First-principles data

the aqueous Al(OH)₂(H₂O)-SbH₂ + HCl reaction (Al–Sb cleavage, AlSb cluster model) (pathway with the new ligand coordinating to the metal first, 3 additional explicit waters, preformed etchant complex at 1 mol/L) was studied in LC-ωPBE-D3(BJ)/SMD//B3LYP-D4 (remark: this method missed its lab check; the metal has fewer neighbors than in many solids, so may react far more easily than its film; the metal may hold too few waters; ωB97M-V's barriers on metals are below measured ones), where its free energy of activation ΔG_act (25 °C, max. rise from reactants or any prior minimum) equals 42.1 kJ mol⁻¹ and its log10 of the reaction rate per bond in 1/s from the Eyring equation at 25 °C with the preassociated etchant complex at 1 M equals 5.4.